Simulation summary

1. Li2Sn(OH)6·2H2O (space group No. 14): r2SCAN+rVV10 average atomic basin volume of lithium from Bader analysis 3.0 Å³, average atomic basin volume of tin from Bader analysis 10.0 Å³, average atomic basin volume of oxygen from Bader analysis 16.3 Å³, average atomic basin volume of hydrogen from Bader analysis 1.7 Å³